Computed values

1. Pt3AgGa2 in P4/mmm, (110) surface, 6.1 Å film: DFT (PBEsol) mean density of states in a window of roughly ±0.2 eV centred on E<sub>F</sub> 0.346 states/eV per atom
2. (010)-oriented tungsten diphosphide surface in C2/m, 4.7 Å film: DFT (PBEsol) mean density of states in a window of roughly ±0.2 eV centred on E<sub>F</sub> 0.584 states/eV per atom
3. (010)-oriented Zn<sub>2</sub>Ir<sub>3</sub>Fe surface in Cmmm, 19.0 Å film: HSE06 hybrid DFT mean density of states in a window of roughly ±0.2 eV centred on E<sub>F</sub> 0.296 states/eV per atom, spin polarization near the Fermi level 2.53 %, largest atomic spin magnetic moment 3.694 μ_B
4. (101)-oriented Al<sub>3</sub>Co<sub>2</sub>Fe surface in P4/mmm, 10.7 Å film: r2SCAN meta-GGA mean density of states in a window of roughly ±0.2 eV centred on E<sub>F</sub> 0.425 states/eV per atom, spin polarization near the Fermi level 0.43 %, largest atomic spin magnetic moment 2.833 μ_B
5. (010)-oriented AgCaGe<sub>2</sub> surface in P2<sub>1</sub>/m, 8.5 Å film: HSE06 hybrid DFT mean density of states in a window of roughly ±0.2 eV centred on E<sub>F</sub> 0.387 states/eV per atom
6. (11-20)-oriented NiCo<sub>2</sub>Fe<sub>2</sub> surface in R3m, 7.4 Å film: HSE12s mean density of states in a window of roughly ±0.2 eV centred on E<sub>F</sub> 0.171 states/eV per atom, spin polarization near the Fermi level 14.31 %, largest atomic spin magnetic moment 3.488 μ_B
7. MnSbTe in P3m1: rVV10 mean density of states in a window of roughly ±0.2 eV centred on E<sub>F</sub> 0.502 states/eV per atom, mean Fermi velocity ⟨v<sub>F</sub>⟩ 6.125 10⁵ m/s, spin polarization near the Fermi level -1.92 %, isotropic shear modulus μ (Hill approximation) 14.30 GPa, isotropic Young's modulus in the Voigt–Reuss–Hill (VRH) scheme 37.93 GPa, second-order elastic constant C<sub>11</sub> 62.17 GPa
8. W3Cr2 in P4/mmm, (110) surface, 8.6 Å film: TM mean density of states in a window of roughly ±0.2 eV centred on E<sub>F</sub> 0.950 states/eV per atom
9. MgPdGa, (10-10) film, about 8 Å thick (on the ordered crystal's own axes), with Y for the outermost Ga: HSE06 hybrid DFT mean density of states in a window of roughly ±0.2 eV centred on E<sub>F</sub> 0.408 states/eV per atom
10. NbZrHf<sub>2</sub>N<sub>4</sub> in R-3m: DFT-LDA mean density of states in a window of roughly ±0.2 eV centred on E<sub>F</sub> 0.337 states/eV per atom
11. (100)-oriented Pb<sub>3</sub>Au surface in I-42m, 9.0 Å film: HSE06 hybrid DFT mean density of states in a window of roughly ±0.2 eV centred on E<sub>F</sub> 0.422 states/eV per atom
12. (110)-oriented AgAuMn surface in I4mm, 11.8 Å film: HSEsol (remark: doubtful) mean density of states in a window of roughly ±0.2 eV centred on E<sub>F</sub> 0.317 states/eV per atom
13. (100)-oriented In<sub>2</sub>Pd surface in Fddd, 8.2 Å film: r2SCAN meta-GGA mean density of states in a window of roughly ±0.2 eV centred on E<sub>F</sub> 0.376 states/eV per atom
14. (110)-oriented AlNiRh<sub>2</sub> surface in Fm-3m, 8.3 Å film: r2SCAN meta-GGA mean density of states in a window of roughly ±0.2 eV centred on E<sub>F</sub> 0.531 states/eV per atom, spin polarization near the Fermi level -59.09 %, largest atomic spin magnetic moment 1.146 μ_B
15. NiY<sub>5</sub>Se<sub>4</sub> in I4/m: DFT-LDA mean density of states in a window of roughly ±0.2 eV centred on E<sub>F</sub> 0.697 states/eV per atom
16. Cs$_{2}$TaBr$_{6}$ (cesium tantalum bromide) in Fm$\bar{3}$m, (110)-oriented surface, 11.3-Å-thick slab: SOGGA mean density of states in a window of roughly ±0.2 eV centred on E<sub>F</sub> 1.245 states/eV per atom
17. MgYPdAg in F-43m, (110) surface, 21.6 Å film: v2-sregTM mean density of states in a window of roughly ±0.2 eV centred on E<sub>F</sub> 0.676 states/eV per atom
18. AgMnSe2 in P-3m1: DFT (PBEsol) mean density of states in a window of roughly ±0.2 eV centred on E<sub>F</sub> 0.431 states/eV per atom, mean Fermi velocity ⟨v<sub>F</sub>⟩ 3.680 10⁵ m/s, spin polarization near the Fermi level 58.84 %, largest atomic spin magnetic moment 3.798 μ_B
19. PtCoLa<sub>2</sub>Ge<sub>4</sub> in Amm2: vdW-DF mean density of states in a window of roughly ±0.2 eV centred on E<sub>F</sub> 0.489 states/eV per atom
20. HfTe in P4/nmm, freestanding sheet, 1 layer: MS0 mean density of states in a window of roughly ±0.2 eV centred on E<sub>F</sub> 0.750 states/eV per atom
21. (100)-oriented Y<sub>2</sub>Sb surface in P4/nmm, 11.0 Å film: r²SCAN+SOC mean density of states in a window of roughly ±0.2 eV centred on E<sub>F</sub> 1.049 states/eV per atom
22. NbIr4Al5 in P4/mmm: rev-vdW-DF2 mean density of states in a window of roughly ±0.2 eV centred on E<sub>F</sub> 0.249 states/eV per atom
23. (11-20)-oriented In<sub>2</sub>NiPt<sub>3</sub>La<sub>2</sub> surface in P3m1, 9.1 Å film: HISS mean density of states in a window of roughly ±0.2 eV centred on E<sub>F</sub> 0.402 states/eV per atom
24. In<sub>3</sub>Pd<sub>2</sub>, thin (100)-oriented layer, about 11 Å thick: HSE06 hybrid DFT (remark: doubtful) mean density of states in a window of roughly ±0.2 eV centred on E<sub>F</sub> 0.352 states/eV per atom